First-principles data

## PtTl2Cl5Br in I4mm
BEEF-vdW results
remark: doubtful: it includes the strain energy of another functional's geometry
ΔE_f: -0.90 eV atom⁻¹

## half-Heusler RuVSb in F-43m
r2SCAN+rVV10 results
ΔE_f: -0.31 eV atom⁻¹

## HfPbO3 in Ima2
SevenNet-l3i5 (machine-learned potential) results
ΔE_f: -2.51 eV atom⁻¹

## InNb6S8 in P3
PET-OMat-S (machine-learned potential) results
ΔE_f: -1.03 eV atom⁻¹

## Hf3Mn2S8 in C2/m
PET-OMat-S (machine-learned potential) results
ΔE_f: -1.24 eV atom⁻¹

## Sn2CdZnSb4 in I-4
LDA results
ΔE_f: -0.01 eV atom⁻¹

## Sr2AuIn3 in Cm
PET-OMat-S (machine-learned potential) results
ΔE_f: -0.56 eV atom⁻¹

## Mn3CrV4 in P4/mmm
GGA-PBEsol results
ΔE_f: -0.27 eV atom⁻¹

## Pt2Te2Se5S3 in P1
rVV10 results
ΔE_f: -0.14 eV atom⁻¹

## Zn7S3Se4 in Imm2
MACE-MPA-0 (machine-learned potential) results
ΔE_f: -0.75 eV atom⁻¹

## Tl3Na2Br5 in C2/m
GGA-PBEsol results
ΔE_f: -1.19 eV atom⁻¹

## GaIn3PSb3 in Cm
GGA-PBEsol results
ΔE_f: -0.10 eV atom⁻¹

## LaCaS2 in P4/mmm
r2SCAN+SOC results
ΔE_f: -2.42 eV atom⁻¹

## Al3Ga2As5 in Cm
GGA-PBEsol results
ΔE_f: -0.39 eV atom⁻¹

## AlScMg3SiO8 in Cm
SCAN+rVV10 results
remark: doubtful: it includes the strain energy of another functional's geometry
ΔE_f: -3.18 eV atom⁻¹

## Ti3Si2Ge4 in C2
r²SCAN results
ΔE_f: -0.41 eV atom⁻¹

## Cd4RhY in F-43m
SOGGA results
ΔE_f: -0.18 eV atom⁻¹

## ErLiS2 in R-3m
MS-PBEl results
remark: doubtful: it includes the strain energy of another functional's geometry
ΔE_f: -1.92 eV atom⁻¹

## Ga3RhSr in I4mm
HSE06 results
remark: doubtful: it includes the strain energy of another functional's geometry
ΔE_f: -0.61 eV atom⁻¹

## Ni4Rh in I4/m
HSE06 results
remark: doubtful: it includes the strain energy of another functional's geometry
ΔE_f: -0.09 eV atom⁻¹

## orthorhombic AlAgO2
MACE-MPA-0 (machine-learned potential) results
ΔE_f: -2.03 eV atom⁻¹

## Ga3InCu2Te8 in F222
mBEEF results
remark: doubtful: it includes the strain energy of another functional's geometry
ΔE_f: -0.27 eV atom⁻¹

## HRhS2 in Pmn21
LDA results
remark: doubtful: it includes the strain energy of another functional's geometry
ΔE_f: -0.50 eV atom⁻¹

## Pt5Mg2As2 in P4/mmm
PET-OMat-S (machine-learned potential) results
ΔE_f: -0.47 eV atom⁻¹